Computed values

The reaction Al(OiPr)2* + F* → Al vacancy + AlF(OiPr)2(g) at a top Al atom (originally bonded to 3 F and 3 O) on fluorinated α-phase Al₂O₃(0001) with 10.2 F per square nanometre (rebuilt surface, 1.37 nm² simulation cell) was studied in ωB97M-V//r2SCAN+rVV10 (remark: not checked against measurements; the surface has many rebuilt forms, and lower ones may exist), where its etch product desorption energy equals 6.89 eV.